{"compound": "Ni6Al5Si", "space_group": "Cmmm", "method": "r²SCAN", "lattice constant a [Å]": 4.015, "lattice constant b [Å]": 12.06, "lattice constant c [Å]": 5.729, "density [g/cm³]": 6.167, "mean distance to the nearest neighbour [Å]": 2.425}
{"compound": "Ni5Bi3In4", "space_group": "P3m1", "method": "PET-OMat-S (machine-learned potential)", "shear modulus (Hill average) [GPa]": 15.43, "Young's modulus (Hill average) [GPa]": 42.89, "elastic constant C11 [GPa]": 99.57, "elastic constant C12 [GPa]": 69.75, "elastic constant C13 [GPa]": 47.14, "elastic constant C33 [GPa]": 74.41}
{"compound": "HgBiP", "space_group": "R3m", "method": "HSE06", "remark": "doubtful: it relaxed to a cell whose proportions differ from the given one's by over 8%", "energy of formation [eV per atom]": 0.14}
{"compound": "Sc5SiTe4", "space_group": "I4/m", "system": "(001) biaxial strain, ε = +4.5%", "method": "PBEsol", "computed band gap [eV]": 0.00}
{"compound": "Cu5S4Te", "space_group": "I-4", "method": "MACE-MPA-0 (machine-learned potential)", "energy of formation [eV per atom]": -0.17}
{"compound": "BaSrAu2S2F2", "space_group": "P4mm", "method": "PBEsol", "lowest optical phonon at the zone centre (negative if imaginary) [cm⁻¹]": -117.0}
{"compound": "A15 Nb3Al", "space_group": "Pm-3n", "system": "at 4.5 GPa", "method": "MS1", "volume [Å³ per atom]": 16.8}
{"compound": "Hf4AuCdC2", "space_group": "P-6m2", "method": "PBEsol", "density of states within about 0.2 eV of the Fermi level [states/eV per atom]": 0.543}